{"formula": "first transition state for Cd–Te bond cleavage in Cd(OH)(H₂O)₂-TeH (CdTe cluster model) by H₃PO₄ in water", "case": "3 further explicit waters, etchant at 1 mol/L, a path on which the metal first binds the new group; at this point: Cd-O forms", "xc": "B3LYP-D4/C-PCM", "Cd-Te distance (bond to the leaving group) [Å]": 2.792, "magnitude of the imaginary frequency [cm-1]": 47, "Cd-O distance (forming bond) [Å]": 2.666, "angle between the forming bond and the bond to the leaving group [degrees]": 166}